Simulation summary

## Sc4AsSb3 (Cmmm), Se substituting for Sb (site 2 of 2), 1 in 12
r²SCAN results
lattice constant a: 8.159 Å
lattice constant b: 11.52 Å
lattice constant c: 4.061 Å
mean distance from the doped site to its 6 nearest neighbours: 2.831 Å
change in volume per atom: -1.316 %

## Ta2NbCr5N4 (P4mm, no. 99)
PBEsol results
remark: doubtful
lattice constant a: 2.971 Å
lattice constant c: 14.38 Å

## L21 Co2FeSi, rhodium replacing cobalt, 1 in 16
PBEsol results
lattice constant a: 5.573 Å
mean distance from the doped site to its 8 nearest neighbours: 2.479 Å
change in volume per atom: 1.255 %

## GdAlO3 (Imma)
PBEsol results
lattice constant a: 5.225 Å
lattice constant b: 7.427 Å
lattice constant c: 5.278 Å

## ordered In0.25Ga0.75Se (Imm2, no. 44), chlorine replacing selenium (site 3 of 4), 1 in 16
r2SCAN+D3(BJ) results
lattice constant a: 3.817 Å
lattice constant b: 32.58 Å
lattice constant c: 6.595 Å
mean distance from the doped site to its 3 nearest neighbours: 2.672 Å
change in volume per atom: -0.190 %

## BeHg3S4 (I-42m, no. 121)
HSE06 results
lattice constant a: 5.651 Å
lattice constant c: 11.19 Å
density: 6.870 g/cm³
mean distance to the nearest neighbour: 2.289 Å
shortest distance between two atoms: 2.128 Å

## SrPd2Bi (R-3m)
r²SCAN results
lattice constant a: 4.743 Å
lattice constant c: 15.38 Å

## MgCu4Bi (F-43m, no. 216), manganese replacing copper, 1 in 16
r²SCAN results
lattice constant a: 7.200 Å
mean distance from the doped site to its 6 nearest neighbours: 2.595 Å
change in volume per atom: 1.694 %

## LaYCu2O4 (P-3m1, no. 164), nitrogen replacing oxygen (site 2 of 2), 1 in 16
r²SCAN results
lattice constant a: 3.699 Å
lattice constant c: 11.32 Å
mean distance from the doped site to its nearest neighbour: 1.742 Å
change in volume per atom: 0.286 %

## CsLaTe2 (R-3m), Bi substituting for Te, 1 in 14
r²SCAN results
lattice constant a: 4.798 Å
lattice constant c: 26.62 Å
mean distance from the doped site to its 3 nearest neighbours: 3.325 Å
change in volume per atom: 0.690 %

## HfRh2Zn (Fm-3m, no. 225), platinum replacing rhodium, 1 in 16
r²SCAN results
lattice constant a: 6.237 Å
mean distance from the doped site to its 8 nearest neighbours: 2.723 Å
change in volume per atom: 0.462 %

## TiW2NbSe8 (P-6m2, no. 187)
r2SCAN+rVV10 results
lattice constant a: 3.382 Å
lattice constant c: 25.96 Å